methylated amorphous SiO$_{2}$ with 2.8 × 10¹⁴ Si-CH$_{3}$/cm² and 1.4 × 10¹⁴ OH/cm² (SiOCH model), reaction [C8H17O3P]H* + Ru(EtCp)2 → [C8H17O3P]Ru(EtCp)* + EtCpH (Ru(EtCp)2 = bis(ethylcyclopentadienyl)ruthenium) at a full inhibitor layer of octylphosphonic acid (bound by OctPO3H2 + OH* → PC8H18O3* + H2O; 0.7 per nm²), 1.45 nm² cell, gas at 10 Pa by transition-state theory on r²SCAN+rVV10 (remark: not checked against measurements; an unconfirmed saddle; one patch of a glass that a learned potential made; the product can fall back, so it assumes a further step that takes 1 s; the separated products may be too high; the slab may have a lower form; with estimated vibrations) => base-10 logarithm of the per-site net rate in s⁻¹ at 150 °C, assuming no competing reactions -17.9, base-10 logarithm of the per-site net rate in s⁻¹ at 250 °C, assuming no competing reactions -14.3, base-10 logarithm of the per-site net rate in s⁻¹ at 350 °C, assuming no competing reactions -11.4